Calculated properties

crystal; space group; theory; result
Nb2VN3; Cm; PBE; average volume per atom 10 Å³ per atom
YIn3Al2N6; Cm; rev-vdW-DF2; computed band gap 0.8 eV